crystal & space group & case & functional & density of states within about 0.2 eV of the Fermi level [states/eV per atom] \\
\hline
MgCu2O3 & Pmmn & (100) surface, 6.0 Å film & PBEsol & 0.763 \\